| crystal | symmetry | case | functional | calculated direct band gap [eV] |
|---|---|---|---|---|
| Ge3Si7 | Cm, no. 8 | sheared by +4.5% between the [001] and [010] axes | PBE0@PBE | 2.057 |
| rhombohedral Pb3P2O8 | - | - | DFT (LDA) | 3.553 |